Calculations on Al3InSe4 (P63mc, No. 186) with PET-MAD-S 1.6+D3(BJ) (machine-learned potential) yield a GH of 17.56 GPa, an isotropic Young's modulus in the Voigt–Reuss–Hill (VRH) scheme of 44.20 GPa, a C11 of 92.22 GPa, a C12 of 27.43 GPa, a C13 of 10.41 GPa and a C33 of 33.49 GPa.
Calculations on ZrTi3C2As2 (P3m1, No. 156) with DFT (PBEsol) yield a GH of 79.12 GPa, an isotropic Young's modulus in the Voigt–Reuss–Hill (VRH) scheme of 206.6 GPa, a C11 of 231.6 GPa, a C12 of 147.6 GPa, a C13 of 135.7 GPa and a C33 of 298.8 GPa.
Calculations on VK2Cl3F (Immm, No. 71) with PET-OMat-S (machine-learned potential) (remark: not the ground state) yield a GH of 14.53 GPa, an isotropic Young's modulus in the Voigt–Reuss–Hill (VRH) scheme of 37.04 GPa, a Poisson's ratio from the Hill-averaged bulk and shear moduli of 0.275, an isotropic aggregate VP of 4.382 km/s, a vt (polycrystal) of 2.442 km/s and a θD^el of 277.7 K.
With PET-OMAD-S (machine-learned potential), we obtain for AlIn3Zn2O8 (R-3m, No. 166) a GH of 64.03 GPa, an isotropic Young's modulus in the Voigt–Reuss–Hill (VRH) scheme of 168.5 GPa, a C11 of 244.0 GPa, a C12 of 116.2 GPa, a C13 of 96.41 GPa and a C33 of 266.7 GPa.
With PET-OMat-S+D3(BJ) (machine-learned potential), we obtain for Cd3BeSe2Te2 (Pmm2, No. 25) a GH of 15.84 GPa, an isotropic Young's modulus in the Voigt–Reuss–Hill (VRH) scheme of 42.96 GPa, a Poisson's ratio from the Hill-averaged bulk and shear moduli of 0.356, an isotropic aggregate VP of 3.556 km/s, a vt (polycrystal) of 1.681 km/s and a θD^el of 185.2 K.
Calculations on Al3AuLa3Si2 (P-62m, No. 189) with PET-OMat-S (machine-learned potential) yield a GH of 33.97 GPa, an isotropic Young's modulus in the Voigt–Reuss–Hill (VRH) scheme of 88.16 GPa, a C11 of 97.18 GPa, a C12 of 57.92 GPa, a C13 of 52.42 GPa and a C33 of 140.1 GPa.
With DFT (PBEsol), we obtain for half-Heusler BiIrHf a GH of 60.15 GPa, an isotropic Young's modulus in the Voigt–Reuss–Hill (VRH) scheme of 159.5 GPa, a C11 of 234.9 GPa, a C12 of 111.4 GPa, a C44 of 59.10 GPa and a Poisson's ratio from the Hill-averaged bulk and shear moduli of 0.326.
With SevenNet-0 (machine-learned potential), we obtain for Sn2Ni2PbO7 (I4/mmm, No. 139) (remark: not the ground state) a GH of 60.30 GPa, an isotropic Young's modulus in the Voigt–Reuss–Hill (VRH) scheme of 160.2 GPa, a C11 of 264.0 GPa, a C12 of 119.9 GPa, a C13 of 100.3 GPa and a C33 of 235.3 GPa.
With MACE-MPA-0 (machine-learned potential), we obtain for Ga2Ni3Ba (P6/mmm, No. 191) a GH of 34.09 GPa, an isotropic Young's modulus in the Voigt–Reuss–Hill (VRH) scheme of 88.46 GPa, a C11 of 106.3 GPa, a C12 of 45.22 GPa, a C13 of 55.98 GPa and a C33 of 136.0 GPa.
Calculations on InAu2Pd (P4/mmm, No. 123) with PET-OMAD-S (machine-learned potential) yield a GH of 30.02 GPa, an isotropic Young's modulus in the Voigt–Reuss–Hill (VRH) scheme of 84.29 GPa, a C11 of 176.5 GPa, a C12 of 137.2 GPa, a C13 of 128.9 GPa and a C33 of 171.3 GPa.
With PET-OMat-S (machine-learned potential), we obtain for MnRh4 (I4/m) (remark: not the ground state) a GH of 111.2 GPa, an isotropic Young's modulus in the Voigt–Reuss–Hill (VRH) scheme of 269.5 GPa, a C11 of 278.4 GPa, a C12 of 81.95 GPa, a C13 of 107.5 GPa and a C33 of 254.1 GPa.
With Stillinger-Weber (force field), we obtain for ZnHg2Cd2S5 (Cm, No. 8) a GH of 28.61 GPa, an isotropic Young's modulus in the Voigt–Reuss–Hill (VRH) scheme of 74.94 GPa, a Poisson's ratio from the Hill-averaged bulk and shear moduli of 0.310, an isotropic aggregate VP of 4.184 km/s, a vt (polycrystal) of 2.197 km/s and a θD^el of 254.1 K.
With SevenNet-l3i5 (machine-learned potential), we obtain for MnCo4Fe (P3m1, No. 156) a GH of 101.5 GPa, an isotropic Young's modulus in the Voigt–Reuss–Hill (VRH) scheme of 248.8 GPa, a C11 of 302.3 GPa, a C12 of 101.8 GPa, a C13 of 70.14 GPa and a C33 of 274.7 GPa.
With DFT (PBEsol), we obtain for Ag2CaSrP2 (P-3m1, No. 164) a GH of 40.29 GPa, an isotropic Young's modulus in the Voigt–Reuss–Hill (VRH) scheme of 100.7 GPa, a C11 of 157.7 GPa, a C12 of 61.16 GPa, a C13 of 32.56 GPa and a C33 of 80.06 GPa.
With MACE-MPA-0 (machine-learned potential), we obtain for Zn2NiRh (P4/mmm, No. 123) a GH of 56.98 GPa, an isotropic Young's modulus in the Voigt–Reuss–Hill (VRH) scheme of 152.0 GPa, a C11 of 249.3 GPa, a C12 of 70.27 GPa, a C13 of 141.1 GPa and a C33 of 171.8 GPa.
With hybrid DFT (HSE06), we obtain for MnGaAl (P42/mmc) (remark: doubtful) a GH of 41.75 GPa, an isotropic Young's modulus in the Voigt–Reuss–Hill (VRH) scheme of 101.8 GPa, a C11 of 146.3 GPa, a C12 of -18.88 GPa, a C13 of 39.91 GPa and a C33 of 140.3 GPa.
With PET-MAD-S 1.6 (machine-learned potential), we obtain for AlGeO3 (P-31m, No. 162) a GH of 70.51 GPa, an isotropic Young's modulus in the Voigt–Reuss–Hill (VRH) scheme of 180.0 GPa, a C11 of 314.4 GPa, a C12 of 85.33 GPa, a C13 of 64.17 GPa and a C33 of 191.9 GPa.
Calculations on LaInNa2IBr5 (P1, No. 1) with DFT (PBEsol) yield a GH of 4.37 GPa, an isotropic Young's modulus in the Voigt–Reuss–Hill (VRH) scheme of 11.95 GPa, a Poisson's ratio from the Hill-averaged bulk and shear moduli of 0.368, an isotropic aggregate VP of 2.307 km/s and a vt (polycrystal) of 1.056 km/s.
With DFT (PBEsol), we obtain for VNa3O4 (P-43m, No. 215) a GH of 20.03 GPa, an isotropic Young's modulus in the Voigt–Reuss–Hill (VRH) scheme of 53.23 GPa, a C11 of 75.80 GPa, a C12 of 39.72 GPa and a C44 of 21.48 GPa.
With PET-OMAD-S (machine-learned potential), we obtain for Li6SbAs (P4/mmm) (1 + 1 superlattice) a GH of 25.04 GPa, an isotropic Young's modulus in the Voigt–Reuss–Hill (VRH) scheme of 60.65 GPa, a Poisson's ratio from the Hill-averaged bulk and shear moduli of 0.211, an isotropic aggregate VP of 4.639 km/s, a vt (polycrystal) of 2.808 km/s and a θD^el of 370.0 K.
Calculations on AgLaSSe (R-3m, No. 166) with MACE-MPA-0 (machine-learned potential) (remark: doubtful: the cell is unstable against strain in DFT) yield a GH of 13.09 GPa, an isotropic Young's modulus in the Voigt–Reuss–Hill (VRH) scheme of 36.42 GPa, a C11 of 84.19 GPa, a C12 of 48.32 GPa, a C13 of 40.89 GPa and a C33 of 74.59 GPa.
Calculations on Pt3S2SeOTe2 (Cm, No. 8) with DFT (r2SCAN) (remark: doubtful: it relaxed to a cell whose proportions differ from the given one's by over 8%) yield a GH of 21.11 GPa, an isotropic Young's modulus in the Voigt–Reuss–Hill (VRH) scheme of 52.07 GPa, a highest Γ-point phonon frequency of the simulation cell of 399.0 cm^-1, a Poisson's ratio from the Hill-averaged bulk and shear moduli of 0.233, an isotropic aggregate VP of 2.675 km/s and a vt (polycrystal) of 1.578 km/s.
With SevenNet-0 (machine-learned potential), we obtain for Ni2Zn2Ge (P-3m1) a GH of 35.71 GPa, an isotropic Young's modulus in the Voigt–Reuss–Hill (VRH) scheme of 97.93 GPa, a C11 of 184.6 GPa, a C12 of 119.3 GPa, a C13 of 87.55 GPa and a C33 of 184.6 GPa.
With DFT (r2SCAN), we obtain for Ga4PAs3 (Pm, No. 6) a GH of 49.54 GPa, an isotropic Young's modulus in the Voigt–Reuss–Hill (VRH) scheme of 122.3 GPa, a Poisson's ratio from the Hill-averaged bulk and shear moduli of 0.235, a Vickers hardness predicted by an empirical model of 7.480 GPa and an isotropic aggregate VP of 5.333 km/s.
With SevenNet-l3i5 (machine-learned potential), we obtain for Ca2RhN2 (I4/mmm) a GH of 43.40 GPa, an isotropic Young's modulus in the Voigt–Reuss–Hill (VRH) scheme of 109.6 GPa, a C11 of 105.8 GPa, a C12 of 43.57 GPa, a C13 of 46.51 GPa and a C33 of 260.4 GPa.
With SevenNet-0 (machine-learned potential), we obtain for In2Ba3O5Se (P4/mmm, No. 123) a GH of 24.38 GPa, an isotropic Young's modulus in the Voigt–Reuss–Hill (VRH) scheme of 65.12 GPa, a C11 of 116.7 GPa, a C12 of 87.43 GPa, a C13 of 38.22 GPa and a C33 of 74.54 GPa.
With SevenNet-0 (machine-learned potential), we obtain for NbTa2V3C6 (P4mm, No. 99) a GH of 94.27 GPa, an isotropic Young's modulus in the Voigt–Reuss–Hill (VRH) scheme of 257.5 GPa, a C11 of 436.5 GPa, a C12 of 307.9 GPa, a C13 of 191.6 GPa and a C33 of 629.4 GPa.
With MACE-MPA-0 (machine-learned potential), we obtain for CdPdMgBa (R3m, No. 160) a GH of 15.89 GPa, an isotropic Young's modulus in the Voigt–Reuss–Hill (VRH) scheme of 40.89 GPa, a C11 of 62.66 GPa, a C12 of 27.77 GPa, a C13 of 17.67 GPa and a C33 of 43.59 GPa.
With PET-MAD-S 1.6+D3(BJ) (machine-learned potential), we obtain for KRbCsP (F-43m, No. 216) a GH of 2.39 GPa, an isotropic Young's modulus in the Voigt–Reuss–Hill (VRH) scheme of 6.88 GPa, a C11 of 21.32 GPa, a C12 of 17.95 GPa, a C44 of 3.02 GPa and a Poisson's ratio from the Hill-averaged bulk and shear moduli of 0.440.
Calculations on Nb2NiSi2 (P4/mbm) with PET-OMat-S (machine-learned potential) yield a GH of 89.33 GPa, an isotropic Young's modulus in the Voigt–Reuss–Hill (VRH) scheme of 229.9 GPa, a C11 of 261.0 GPa, a C12 of 106.2 GPa, a C13 of 161.8 GPa and a C33 of 244.5 GPa.
Calculations on Hf2Ru3Sn (P-3m1) with PET-OMat-S (machine-learned potential) yield a GH of 101.8 GPa, an isotropic Young's modulus in the Voigt–Reuss–Hill (VRH) scheme of 259.5 GPa, a C11 of 325.2 GPa, a C12 of 122.2 GPa, a C13 of 128.5 GPa and a C33 of 317.5 GPa.
With DFT (PBEsol), we obtain for GaSc5N6 (P2/m, No. 10) a GH of 144.0 GPa, an isotropic Young's modulus in the Voigt–Reuss–Hill (VRH) scheme of 352.3 GPa, a Poisson's ratio from the Hill-averaged bulk and shear moduli of 0.223, an isotropic aggregate VP of 9.165 km/s and a vt (polycrystal) of 5.471 km/s.